First-principles data

- Ba2SbCl (space group R-3m): PBEsol (remark: doubtful) ε(0) 19.1
- Ga2Te2Se (space group I41md): PBEsol (remark: doubtful) ε(0) 10.2